First-principles data

When an As-on-Ga antisite defect (As_Ga) in gallium arsenide (charge +2, atom: As with 4 As at 2.48 Å, part of the defect) is calculated with r²SCAN, the As Bader charge q (ground state) is 0.07 e.